## TiN(100) surface, no adsorbates or surface termination groups, reaction SiH(NMe2)3 → SiH(NMe2)2* + NMe2* (dissociative adsorption), 1.16 nm² supercell
RPBE//r²SCAN+rVV10 results
remark: r2SCAN+rVV10 missed its lab check on barriers; its electronic state is in doubt
activation barrier (from the adsorbed state): 0.17 eV
transition-state energy (relative to the separated reactants): 1.50 eV
reverse barrier: 0.07 eV
overall barrier (largest rise from any state to a later one): 1.50 eV

## β-Si₃N₄(0001) with respective NH₂ and NH surface densities of 6.0 and 6.0 nm⁻², reaction N-H* + SiHCl3 → N-SiCl3* + H2 (first ligand exchange), cell area 1.50 nm²
HSE06-D3(BJ)//r²SCAN+rVV10 with a ωB97M-V cluster correction results
remark: r2SCAN+rVV10 missed its lab check on barriers
activation barrier (from the adsorbed state): 1.48 eV
transition-state energy (relative to the separated reactants): 0.76 eV
reverse barrier (from the adsorbed products): 2.00 eV
overall barrier (largest rise from any state to a later one, desorption included): 1.48 eV

## Si(100)-(2×1):F with one F on each dimer atom, etch step F2(g) → F (on a further Si) + F (on its neighbour Ge and a further Si), with the surface's Ge-Si parted (the first reaction of F2 near the Si-Ge back bond of (*Ge)2SiF2; once the site has reacted with 1 F2; Ge in place of two of the site's Si neighbours), 1.18 nm² supercell
HSE06-D3(BJ)//r²SCAN+rVV10 results
remark: r2SCAN+rVV10 missed its lab check on barriers; another bond may react more easily; the saddle may be that of another motion
activation barrier (from the adsorbed state): 0.06 eV
transition-state energy (relative to the separated reactants): 0.02 eV
reverse barrier: 5.39 eV
overall barrier (largest rise from any state to a later one): 0.06 eV

## amorphous MoO₃ slab with a surface OH density of 4.1 per nm², modeling the native oxide on molybdenum, reaction O-H* + hexyne → O-(hexyne·H)* (hexyne = 3-hexyne), surface cell area 1.46 nm²
HSE06-D3(BJ)//r²SCAN+rVV10 results
remark: r2SCAN+rVV10 missed its lab check on barriers; one patch of a glass that a learned potential made
activation barrier (from the adsorbed state): 0.90 eV
transition-state energy (relative to the separated reactants): 0.22 eV

## amorphous SiO₂ (low density), reaction Si-O + HF → Si-F + H-O of one molecule with one Si-O bond, at the bond with the lowest TS energy found
r²SCAN+rVV10 results
remark: barely checked against measurements; the glass is a bond-switching model; probably about 0.2 eV too low, to judge by coupled cluster on molecules; the attacked bond doesn't fully break
activation barrier (from the molecule's lowest state beside the bond): 0.72 eV

## amorphous WO₃ with an OH density of 4.1 nm⁻², as a model of native W oxide, reaction O-H* + Ru(EtCp)2 → O-Ru(EtCp)* + EtCpH (Ru(EtCp)2 = bis(ethylcyclopentadienyl)ruthenium) at a full inhibitor layer of butylphosphonic acid (bound by BuPO3H2 + OH* → PC4H10O3* + H2O; 1.4 per nm²), surface cell area 1.46 nm²
r²SCAN+rVV10 results
remark: not checked against measurements; from a constrained structure, not a true saddle; its electronic state is in doubt; one patch of a glass that a learned potential made
activation barrier (from the adsorbed state): 1.16 eV

## Si(001)-(2×1) with all other surface sites capped by Cl, reaction C2H4(g) → C2H4* (addition to dangling bonds; one C atom bonds to each site) at the two atoms of one dimer (bare Ge and bare Ge), 2.36 nm² supercell
rev-vdW-DF2//r²SCAN+rVV10 results
remark: r2SCAN+rVV10 missed its lab check on barriers
activation barrier (from the adsorbed state): 0.29 eV
transition-state energy (relative to the separated reactants): -0.60 eV
reverse barrier: 0.83 eV

## Ru(0001) with a terrace F coverage of 1.0 nm⁻², etch step *RuOF + *F → RuOF2(g) (the Ru is an adatom, and takes F from the terrace), 1.01 nm² supercell
rev-vdW-DF2//r²SCAN+rVV10 results
remark: not checked against measurements; its electronic state is in doubt
activation barrier: 0.42 eV